Simulation summary

Formula  Symmetry  Functional  Result
RaGa2Sb2O7  R32  r2SCAN  energy above hull 0.0 meV/atom; cohesive energy 4.69 eV/atom; density 5.34 g/cm³; formation energy with spin-orbit coupling -2.006 eV/atom
SrRhZnGe2  I-4m2  r2SCAN  electrons per atom (filled shells, Ge 4p) 3.4; band centre from the Fermi level (filled shells, Ge 4p) -3.02 eV
NbV3Ga2  C2/m  r2SCAN  electrons per atom (filled shells, Ga 4p) 2.4; band centre from the Fermi level (filled shells, Ga 4p) -3.02 eV
Zr3Co6Si5  Pmmn  r2SCAN  states at the Fermi level per eV per atom of its element (Zr 4d) 0.32; states at the Fermi level per eV per atom of its element (Co 3d) 0.43; states at the Fermi level per eV per atom of its element (Si 3p) 0.10